DFT results

interstitial oxygen near the SiO₂-on-Si₀.₇₅Ge₀.₂₅(001) interface, Si₀.₇₅Ge₀.₂₅ strained to Si, 1.9 Å into amorphous SiO₂ from interface 1, bonded to 1 Ge + 2 Si at charge +1 and to 2 Si at charge -2 by r²SCAN (remark: one site in one model; one charge is only metastable; the same calculation in HSE06 missed its lab check) → transition level above valence band of Si0.75Ge0.25 (0/-1) 1.75 eV
HfO₂ (Pca2₁) doped with Ti at 6.25% of the cation sublattice, epitaxial constraint: polar phase (001), biaxial strain +2%, orientation of lowest energy for this phase, 1 SQS, Hf₃₀Ti₂O₆₄ by HSE06 on r2SCAN+rVV10 geometries (remark: not checked against measurements) → highest filled level relative to the polar Pca21 film's (aligned at the anions) -0.01 eV, lowest empty level relative to the polar Pca21 film's (aligned at the anions) 0.00 eV
H elimination from adsorbed Rh(hfac)(CO)₂, Rh(hfac)(CO)₂* → Rh(CF₃C(O)CC(CF₃)O)(CO)₂* + H*, on Rh(111) at an B precoverage of 23.5 nm⁻², 1.57 nm² cell, hfac: hexafluoroacetylacetonate by harmonic transition-state theory on optB88-vdW//rev-vdW-DF2 (remark: the same calculation in rev-vdW-DF2 missed its lab check on clean surfaces' barriers; the layer has a lower arrangement that the search missed; the barrier may be too high, as the path starts above the reactants' lowest state; the surface itself rearranges; the layer rearranges into a higher form than its reference, and a lower one may exist; the search may have missed a lower arrangement of the layer; only an estimate, as no saddle converged; may be too fast, as any rise to the separated fragments isn't counted) → log10 of the reaction probability per collision from the gas (300 °C) 0.0
amorphous indium-gallium oxide (1:1 In:Ga), O atom (bonded to 4 In at 2.12 to 2.33 Å), pristine structure from quench run 6 by HSE06 on r2SCAN geometries (remark: such values missed their lab check; a learned potential made the glass) → quadrupole coupling C_Q of ¹⁷O 0.72 MHz
bare W(110), O atom (bonded to C and Si, and to 2 W of the surface) of intact adsorbed Si(OEt)4, coverage 0.88 per nm² by RPBE ΔSCF on r2SCAN+rVV10 geometries (remark: not checked against measurements; partly dissociated, with a bond stretched by over 18%; at best metastable, as a reacted form is lower) → core-level O 1s binding-energy shift (relative to O bonded to C and Si in gaseous Si(OEt)4, after adding the adsorbate-free surface's work function) -0.56 eV
2H-MoS₂, defect pair of a nitrogen-on-sulfur substitution and a titanium-on-molybdenum substitution, 2H polytype, at the measured lattice, charge -1, atom: Ti with 1 N at 1.97 Å and 5 S at 2.43 to 2.49 Å, part of the defect by r2SCAN ΔSCF (remark: such values missed their lab check, which had only other elements) → core-level Ti 2p binding-energy shift (relative to Ti on Mo's site at charge -2) 0.66 eV, initial-state part of the Ti 2p shift (relative to Ti on Mo's site at charge -2) 0.66 eV, final-state (screening) part of the Ti 2p shift (relative to Ti on Mo's site at charge -2) 0.00 eV
hydroxylated rutile-phase SnO₂(110) bearing 4.7 terminal and 4.7 bridging OH groups per nm², reaction O-H* + O-SnMe3* → (O)2SnMe2* + CH4 (later ligand exchange; following O-H* + SnMe4 → O-SnMe3* + CH4; the grafted Sn is bonded to one O of the surface), surface cell area 1.29 nm² by r2SCAN+rVV10 (remark: sensitive to the slab's thickness) → zero-point correction to the activation barrier -0.13 eV, zero-point correction to the reaction energy (to the separated products) -0.05 eV
InGaZnO₄ [#10], defect pair of a gallium antisite on the zinc site and a lithium-on-zinc substitution, Ga and Zn ordered in rows, charge +1, spin 1/2, about C1 symmetry, nucleus: In with 6 O at 2.15 to 2.26 Å, 3.11 Å from the atom with the most spin by HSE (remark: the isotropic part lacks core polarization) → isotropic ¹¹⁵In hyperfine coupling a -15.8 MHz, axial ¹¹⁵In hyperfine coupling b (A∥ = a + 2b) -0.54 MHz
diamond-cubic Ge [Fd-3m], C on Ge's site next to Ga on Ge's site, at the measured lattice, charge -1, atom: Ge with 1 C at 2.07 Å and 3 Ge at 2.49 to 2.51 Å, 2.1 Å from the defect by PBEsol ΔSCF on r2SCAN geometries (remark: such values missed their lab check; one k-point can split like atoms by about 0.3 eV) → core-level Ge 2p binding-energy shift (relative to the perfect crystal) 0.11 eV
zinc-blende GaAs [F-43m], B on Ga's site next to O on As's site, charge 0, spin 1/2, about C3v symmetry, nucleus: As with 4 Ga at 2.45 to 2.46 Å, 5.85 Å from the atom with the most spin, mean of 3 alike by PBEsol on HSE06 geometries (remark: this charge is never the stable one) → quadrupole coupling eQVzz/h of ⁷⁵As 6.73 MHz, net spin on the atom (in its Voronoi cell) 0.020 electrons
TaN [P-6m2], Ge on Ta's site by PBEsol on r2SCAN geometries (remark: not checked against measurements) → solution energy (against bulk Ge and bulk Ta) 4.32 eV
a free film of α (corundum, R-3c) Ga2O3, with water at a chemical potential of -1.5 eV from a free molecule's energy at 0 K, from bulk and surface energies alone by LDA on r2SCAN+rVV10 geometries (remark: the same calculation in r2SCAN+rVV10 missed its lab check; probably wrong, as the bulk phases come out in the wrong order) → thickness above which it is more stable than the β (C2/m) phase (at that phase's density) 28 nm
polar Pca2_1 ZrO₂(001) slab between the (110) faces of two tungsten electrodes shorted together, 8 cation planes thick, bcc W strained to fit the film, abrupt single-domain model, polarization counted from cubic fluorite, with 1/2 H added for each outermost cation at its top interface by r2SCAN+rVV10 (remark: not checked against measurements) → difference between the polarities in the two interfaces' mean electron barrier (polarized up minus down) -0.09 eV, energy difference between the polarities (polarized up minus down) -0.11 J/m², voltage on the top electrode that makes both polarities equally stable (to first order) 0.09 V
aqueous cleavage of the Ge-Ge bond of Ge(OGeH3)(GeH3)2-GeH3 (a cluster model of germanium under its native oxide) by HF, microsolvated by 3 additional H2O, c(etchant) = 1 mol/L, direct path without an adduct by LC-ωPBE-D3(BJ)/SMD//B3LYP-D4 (remark: this method missed its lab check; the change with temperature is unreliable; ωB97M-V's barriers for Ge and SiGe are far above those from measured etch rates) → log10 of the Eyring rate per bond in s⁻¹ (80 °C, 1 mol/L of etchant) -11.7
an extra Ir atom in phosphosilicate glass with one P to eight Si, Fermi level at mid-gap by HSE06 on r2SCAN geometries (remark: not checked against measurements; the glass is a bond-switching model) → most stable charge state 0.00 e
IrSi [Pnma], Ga migration by the vacancy mechanism, on Si's site, paired with a vacancy of Si, axes b < a < c by optB86b-vdW on r2SCAN geometries (remark: the same calculation in r2SCAN missed its lab check) → activation energy of diffusion at a fixed vacancy concentration 1.01 eV
V_O with added S near the a-HfO₂/a-In₂O₃ interface, at a depth of 2.4 Å in amorphous In₂O₃ from interface 1 by HISS (remark: one site in one model; shallow levels aren't counted; the passivant doesn't stay bonded at the defect; a nearby site is lower; a lower state of another sort isn't counted; includes a wider rearrangement of the stack; a more oxidized form may be more stable; its depth differs with its charge) → stable charge with the Fermi level at the VBM of amorphous In2O3 6 e, stable charge with the Fermi level at the CBM of amorphous In2O3 0.00 e
a shorted capacitor of polar (Pca21) Hf0.5Zr0.5O2 (001) between O-ended IrO2(100) electrodes, 8 cation planes thick, ordered alloy, rutile IrO2 strained to fit the film, abrupt single-domain model, polarization counted from cubic fluorite, with 1/2 O added for each outermost cation at its top interface, polarized toward the top interface, reached by spontaneous reversal from the opposite polarity, planes counted from the interface that the polarization points away from by r2SCAN+rVV10 (remark: not checked against measurements) → mean cation Bader charge in cation plane 7 2.66 e, mean cation Bader charge in cation plane 8 2.64 e
Co [#194], unsupported (0001) film with a thickness of 0.79 nm, made, thickness: 4 atomic layers, adsorbate: N (ordered, top side only), coverage: 9.6 atoms/nm² by r2SCAN on rescaled PBEsol geometries (remark: this method missed its lab check on elements' work functions) → work function (mean of the top and bottom faces) 5.63 eV
hafnon (HfSiO₄), defect pair of a boron-on-silicon substitution and a silicon antisite on the hafnium site, charge -2, Cs symmetry, local vibrational mode: the 3rd highest of 3, in a phonon gap by r²SCAN → angle of the motion from the c axis (for the defect's B) 90 degrees
I-covered Nb(110) at a coverage of 13.0 I atoms/nm², starting from the clean surface, reaction 1/2 I2(g) → I(surface), surface unit cell of 0.92 nm² by RPBE//r2SCAN+rVV10 (remark: r2SCAN+rVV10 missed its lab check; a rebuilt layer, which a real surface needn't reach) → mean reaction energy (from zero up to this coverage) -1.04 eV, mean reaction energy (from 9.8 per nm² up to this coverage) -0.08 eV
amorphous gallium-zinc oxide (5:1 Ga:Zn), Ga atom (bonded to 4 O; 2.38 Å from the defect) at interstitial H (charge +1; as a hydroxyl; nearest metals Ga at 2.4 Å, Ga at 2.4 Å, Ga at 2.8 Å, Ga at 3.0 Å and Ga at 3.1 Å) by r²SCAN (remark: not checked against measurements; a learned potential made the glass; without the cell's charged background, about 0.2 eV higher per unit of positive charge; with the core hole its sign may differ) → initial-state Ga 1s binding-energy shift (relative to its element's mean in the defect-free film) 0.11 eV, initial-state Ga 1s binding-energy shift (relative to the same atom without the defect) 0.43 eV
2H-MoTe₂:Sb (P63/mmc, 6.25% Te-site substitution, [Sb] = 1.6×10²¹ cm⁻³), layered crystal in bulk form, neutral dopant superlattice, r2SCAN+rVV10 cell parameters of the undoped host, SOC excluded by TASK on r2SCAN+rVV10 geometries (remark: the same calculation in HSE06 missed its lab check) → optical effective mass along c (undoped host with as many holes in rigid bands) 2.56 m_e, optical effective mass perpendicular to c (undoped host with as many holes in rigid bands) 1.01 m_e
otherwise hydrogen-terminated Si(001) 2x1 surface, reaction Si(SiH3)4(g) → Si(SiH3)3* + SiH3* (dissociative adsorption) at neighbouring atoms of two dimers in one row (bare Si and bare Si), surface cell area 2.36 nm² by r2SCAN+rVV10 → zero-point correction to the activation barrier (from the adsorbed state) -0.03 eV, zero-point correction to the transition-state energy (relative to the separated reactants) -0.04 eV, zero-point correction to the adsorption energy before reaction 0.00 eV, zero-point correction to the reaction energy (from the separated reactants to the product) 0.03 eV
CH₃CH₂OH* dissociating to CH₃CH₂O* + H* on Ir(111) at 2.5 Me-amd/nm², 1.61 nm² cell, Me-amd: N,N'-dimethylacetamidinate by optB88-vdW//rev-vdW-DF2 (remark: not checked against measurements) → reaction energy (each species adsorbed separately) 0.18 eV
the reaction Al(CH3)* + H* → Al* + CH4* on Al-terminated NiAl(100) by harmonic transition-state theory on r2SCAN+rVV10//rev-vdW-DF2 (remark: the same calculation in rev-vdW-DF2 missed its lab check on barriers) → log10 of the forward rate constant in s⁻¹ (200 °C, per site at unit coverages) -7.5, log10 of the forward rate constant in s⁻¹ (300 °C, per site at unit coverages) -4.0, log10 of the forward rate constant in s⁻¹ (400 °C, per site at unit coverages) -1.5, log10 of the backward rate constant in s⁻¹ (300 °C, per site at unit coverages) -0.6
an As dangling bond (backed by one As, one Ga and one In) near the interface of Al2O3 on As-terminated In0.5Ga0.5As(001), 1.4 Å into the In0.5Ga0.5As from interface 2, the lower As-terminated (001) face of In0.5Ga0.5As against Al2O3, total charge 0, reaction: As-H + H′2 → As-H′ + HH′ by HISS (remark: one path at one site in one model; an end point may not be fully relaxed; more than one step, with one saddle converged; not checked against measurements) → energy of the transition state relative to the neutral passivated site alone and H2 in the gas 1.20 eV
the aqueous oxidation of the Si-Ge bond of SiH3-GeH3 (a cluster model of SiGe) by ClO⁻, 3 further explicit waters, etchant at 1 mol/L, one-step oxidation by LC-ωPBE-D3(BJ)/SMD//B3LYP-D4 (remark: this method missed its lab check; only the oxidant's O transfer was searched, and its Cl transfer may be much faster; ωB97M-V's barriers for Ge and SiGe are far above those from measured etch rates) → Gibbs energy barrier at 25 °C (largest rise from the reactants or any minimum reached first) 84.4 kJ/mol, log10 of the Eyring rate per bond in s⁻¹ (25 °C, 1 mol/L of etchant) -2.0
α-cristobalite SiO2(101) with 4.9 single silanols per nm², band of the O-H stretch of OH bonded to La (2 modes per cell) at the reacting site before the step La-O-H* + Hf(NMe2)4 → La-O-Hf(NMe2)3* + HNMe2 (earlier: LaCp3 binds at O-H and loses Cp as CpH, then H2O replaces the grafted group's Cp with OH, releasing CpH (twice)), 1.6 nm² cell by r2SCAN+rVV10 (remark: such values missed their lab check in r2SCAN+rVV10; other bonds also changed, which the equation doesn't show) → harmonic wavenumber (intensity-weighted mean) 3864 cm-1, anharmonic wavenumber (Morse estimate) 3677 cm-1, harmonic wavenumber with D in place of H 2814 cm-1
scandium substituted for one silicon atom 4.2 Å beneath the silicon-terminated (011) surface of RhSi with the MnP-type structure, c > a > b cell setting by BEEF-vdW on rescaled rev-vdW-DF2 geometries (remark: the same calculation in rev-vdW-DF2 missed its lab check on pure metals) → substitution energy (Sc taken from solid Sc, Si returned to solid Si) 0.93 eV
an interstitial O2 molecule in amorphous In-Ga-Zn oxide (In:Ga:Zn = 1:1:2), at a site beside a void where it rests at charge 0 as a triplet O2 molecule, with O bonded to Zn at 2.38 Å, Zn at 2.41 Å, and O bonded to no metal, Fermi level at the conduction band minimum, against O2 gas by r²SCAN (remark: a learned potential made the glass; not checked against measurements, and a related check on crystals missed; without dispersion; one site in one model) → formation energy (charge 0) 1.24 eV, formation energy (charge -1) 0.90 eV, formation energy (charge -2) 0.39 eV
Ti2CN [I41/amd], interstitial Pt, an ordered alloy by r²SCAN (remark: not checked against measurements; it pushes an atom of N off its site) → solution energy (against bulk Pt) 9.20 eV